Computed values

- Bi adatom on a free-standing 1H-MoS₂ monolayer with two neighbouring V_S2 column vacancies, top and bottom S missing in each: HSE06+rVV10 on r²SCAN+rVV10 geometries (remark: the same calculation in r2SCAN+rVV10 missed its lab check) binding energy (at its deepest site, against the free atom, positive if bound) 3.58 eV, energy relative to the free atom (at the transition state for passing through) -0.74 eV, energy relative to an adatom on the pristine sheet (at its deepest site) -3.21 eV, energy relative to an adatom on the pristine sheet (at the transition state for passing through) -0.37 eV
- one Fe atom on a substrate-free 1T-PtSe₂ single layer with an isolated Se vacancy in the upper atomic plane of Se: HSE06+rVV10 on r²SCAN+rVV10 geometries (remark: the same calculation in r2SCAN+rVV10 missed its lab check) binding energy (at its deepest site, against the free atom, positive if bound) 3.98 eV, energy relative to an adatom on the pristine sheet (at its deepest site) -2.49 eV